[PBEsol] AgCu2Au (P3m1), +1.2% biaxial strain in the (10-10) plane: theoretical band gap = 0.00 eV
[WC] orthorhombic IrGe (Pnma): theoretical band gap = 0.00 eV [measured: band gap = 0 eV (B13, MnP type, a metal, no gap)]
[PBE0@PBE] HfZrGe2O8 (I-4m2): theoretical band gap = 6.99 eV
[PBE] orthorhombic In3AsSb2 (Imm2), -1.5% uniaxial strain parallel to [100]: theoretical band gap = 0.00 eV